Computed values

Crystal & Symmetry & System & Functional & Result \\
\hline
tetragonal NiCo3Mn4 & P4/mmm, #123 & (110) surface plane, 6.0 Å thick layer & r²SCAN & E_vac − EF 4.34 eV \\
Ti2In & Cmcm & - & MS-PBEl & density of states N(E) averaged over approximately EF ± 0.2 eV 0.890 states/eV per atom \\
BaCa4Te5 & C2/m & (110) surface, 8.6 Å film & HSE12s & theoretical lowest direct band-gap energy E_dir 2.347 eV \\
monoclinic AgCu3Pt6Ti2 & Cm, #8 & - & PET-OMAD-S (machine-learned potential) & modulus of rigidity (Hill average) 82.09 GPa; E_Hill 217.3 GPa; maximum zone-centre phonon frequency ω_max of the modelled cell 246.5 cm-1; mixing enthalpy with respect to Cmmm TiPt3Ag2 and Cmmm TiPt3Cu2 13.48 meV/atom; Poisson's ratio (Voigt–Reuss–Hill average) 0.323; vL (polycrystal) 4.534 km s⁻¹ \\
monoclinic Sn5CdTe5S & Cm, #8 & - & r²SCAN & formation energy from the elements -0.30 eV per atom \\
hexagonal InHf4C2Sb & P-6m2, #187 & (11-20) surface plane, 5.0 Å thick layer & r²SCAN & ⟨dNN⟩ 2.373 Å; z_max − z_min of the slab's atomic positions 4.264 Å; separation of the closest pair of atoms 2.132 Å \\
B2 FeCo & Pm-3m, #221 & Au-for-Fe substitution (Au_{Fe}), 1 out of 16 & r²SCAN & substitution energy E_sub 1.27 eV \\
C11b molybdenum digermanide & - & Re-for-Ge substitution (Re_{Ge}), 1 out of 18 & GGA-PBEsol & density of states N(E) averaged over approximately EF ± 0.4 eV 0.406 states/eV per atom \\
monoclinic AlAu2Ca2 & C2/c, #15 & - & GGA-PBEsol & bulk modulus B0 60 GPa \\
tetragonal IrRuO4 & I41md, #109 & (110) surface plane, 6.7 Å thick layer & r²SCAN & E_vac − EF 5.89 eV \\
orthorhombic Ga6CuPd5 & Cmmm, #65 & (010) surface plane, 6.5 Å thick layer & r²SCAN & γ_surf 0.88 J/m^2 \\
tetragonal Cd4BeS5 & I-4, #82 & - & r²SCAN & hole effective mass mh* harmonically averaged over directions 0.417 mₑ; modulus of rigidity (Hill average) 23.06 GPa; E_Hill 62.06 GPa; single-crystal elastic constant C11 91.31 GPa; single-crystal elastic constant C12 50.43 GPa; single-crystal elastic constant C13 58.05 GPa \\